Formula & Symmetry & System & Functional & Remark & Electron affinity [eV] \\
\hline
MgRu$_2$O$_8$ & P1, No. 1 & (112)-oriented surface, outermost layer half a plane of O, subsurface O, from the bulk band edges & r2SCAN+rVV10 & - & 6.3 \\
BaCu$_2$GeS$_4$ & P3$_1$21, No. 152 & (10$\bar{1}$0)-oriented surface, outermost layer S, subsurface Ge, from the bulk band edges & DFT (r2SCAN) & - & 3.3 \\
Ba2CrO4 & P21/c & (001) surface, ending in Ba over O, pattern: 1 of 2 that end so, from the bulk band edges & hybrid DFT (HSE06) & - & 0.0 \\
TiP$_2$S$_6$ & Fdd2, No. 43 & (100)-oriented surface, outermost layer half a plane of S, subsurface S, P, 2 S, Ti, half a plane of S and S, from the bulk band edges & hybrid DFT (HSE06) & - & 4.8 \\
triclinic KCdGeAs2 & P-1, #2 & (1 0 0) surface, outermost layer K, subsurface K and 2 As, from the bulk band edges & r2SCAN+rVV10 & - & 1.7 \\
Fe$_2$ScF$_9$ & P$\bar{3}$m1, No. 164 & (10$\bar{1}$0)-oriented surface, outermost layer half a plane of F, subsurface FeF, 2 F and ScF, from the bulk band edges & r2SCAN+U & - & 6.4 \\
TeF$_4$ & P2$_1$2$_1$2$_1$, No. 19 & (102)-oriented surface, outermost layer F, subsurface 2 F, F and Te$_2$F$_3$, from the bulk band edges & r2SCAN+rVV10 & - & 3.5 \\
rhombohedral K$_2$LiAlF$_6$ & - & (0001)-oriented surface, outermost layer half a plane of Li, subsurface KF$_3$, from the bulk band edges & DFT (r2SCAN) & - & -2.0 \\
Y2P4O13 & C2221 & (010) surface, ending in 2 O over P2O2, from the bulk band edges & hybrid DFT (HSE06) & - & 2.1 \\
MgZn$_7$O$_8$ & P3m1, No. 156 & (21$\bar{3}$0)-oriented surface, outermost layer MgZnO$_2$, subsurface Zn$_2$O$_2$, from the bulk band edges & DFT (r2SCAN) & - & 4.4 \\
Y$_3$AlO$_6$ & R$\bar{3}$, No. 148 & (10$\bar{1}$1)-oriented surface, outermost layer half a plane of Y, subsurface O, from the bulk band edges & DFT (r2SCAN) & - & -0.1 \\
ZnBeSi$_2$N$_4$ & I$\bar{4}$, No. 82 & (102)-oriented surface, outermost layer N, subsurface ZnBeSi$_2$N$_3$, from the bulk band edges & DFT (r2SCAN) & - & 2.6 \\
Sr$_3$Al$_2$P$_4$ & C2/c, No. 15 & (101)-oriented surface, outermost layer Al, subsurface P, from the bulk band edges & hybrid DFT (HSE06) & - & 2.1 \\
Ho$_2$Cu(SO$_4$)$_2$(TeO$_3$)$_2$ & P$\bar{1}$, No. 2 & (011)-oriented surface, outermost layer half a plane of O, subsurface half a plane of S$_2$O$_2$, O, half a plane of O and Ho, from the bulk band edges & hybrid DFT (HSE06) & 4f levels left out & 5.9 \\
weberite-type Pr$_3$NbO$_7$ & - & (101)-oriented surface, outermost layer half a plane of O, subsurface O and O, from the bulk band edges & hybrid DFT (HSE06) & 4f levels left out & 2.7 \\
Bi$_{12}$SnO$_{20}$ & I23, No. 197 & (110)-oriented surface, outermost layer half a plane of Bi, subsurface 3 O, from the bulk band edges & hybrid DFT (HSE06) & - & 2.6 \\
Rb$_2$S$_5$ & P2$_1$2$_1$2$_1$, No. 19 & (010)-oriented surface, outermost layer half a plane of Rb$_2$S$_2$, subsurface S, S, S, RbS, RbS, S, S, S and Rb$_2$S$_2$, from the bulk band edges & r2SCAN+rVV10 & - & 2.6 \\
MgGa$_4$O$_7$ & C2/c, No. 15 & (31$\bar{1}$)-oriented surface, outermost layer 2 O, subsurface Ga$_2$O, from the bulk band edges & hybrid DFT (HSE06) & - & 4.1 \\
Cd$_4$BeS$_5$ & I$\bar{4}$, No. 82 & (210)-oriented surface, outermost layer S, subsurface Cd$_4$BeS$_3$, from the bulk band edges & DFT (r2SCAN) & - & 4.3 \\
Li2CuW2O8 & P-1 & (101) surface, ending in Li over O and O, from the bulk band edges & hybrid DFT (HSE06) & - & 3.8 \\
forsterite (Mg$_2$SiO$_4$) & Pnma, No. 62 & (100)-oriented surface, outermost layer Mg, subsurface 2 O, from the bulk band edges & DFT (r2SCAN) & - & 0.2 \\
BaSr2GaO4F & I4/mcm & (100) surface, ending in Sr over 2 O, from the bulk band edges & DFT (r2SCAN) & - & -2.9 \\
Cs$_2$Au$_2$SnS$_4$ & Fddd, No. 70 & (011)-oriented surface, outermost layer Cs, subsurface S, from the bulk band edges & r2SCAN+rVV10 & - & 2.1 \\
Ga$_3$AlN$_4$ & P$\bar{4}$3m, No. 215 & (110)-oriented surface, outermost layer GaAlN$_2$, subsurface Ga$_2$N$_2$, from the bulk band edges & DFT (r2SCAN) & - & 3.3 \\
Mn$_2$TiO$_4$ & P4$_3$22, No. 95 & (110)-oriented surface, outermost layer half a plane of Mn, subsurface O, from the bulk band edges & hybrid DFT (HSE06) & - & 2.4 \\
CaMg$_2$Bi$_2$ & P$\bar{3}$m1, No. 164 & (0001)-oriented surface, outermost layer Mg, subsurface Bi, from the bulk band edges & r2SCAN+rVV10 & - & 2.6 \\
Pr(SO$_4$)Cl & P2$_1$/c, No. 14 & (100)-oriented surface, outermost layer half a plane of O, subsurface SO, from the bulk band edges & hybrid DFT (HSE06) & 4f levels left out & 3.2 \\
two-layer pseudowollastonite (CaSiO3) & C2/c & (10-1) surface, ending in O over Ca, from the bulk band edges & DFT (r2SCAN) & - & 2.3 \\
BaSrCa$_2$Se$_4$ & P2/m, No. 10 & (10$\bar{1}$)-oriented surface, outermost layer BaCaSe$_2$, subsurface Se, from the bulk band edges & hybrid DFT (HSE06) & - & 2.0 \\
Ba3Al4O9 & P-1 & (010) surface, ending in Ba over O, from the bulk band edges & DFT (r2SCAN) & - & 0.0 \\
BaSn$_2$O$_2$(OH)$_2$ & P2$_1$/m, No. 11 & (10$\bar{1}$)-oriented surface, outermost layer H (out of OH), subsurface O (out of OH) and H, from the bulk band edges & hybrid DFT (HSE06) & - & 1.8 \\
CuIn$_2$PSe$_2$ & I$\bar{4}$m2, No. 119 & (100)-oriented surface, outermost layer CuIn$_2$PSe$_2$, subsurface CuIn$_2$PSe$_2$, from the bulk band edges & hybrid DFT (HSE06) & - & 4.5 \\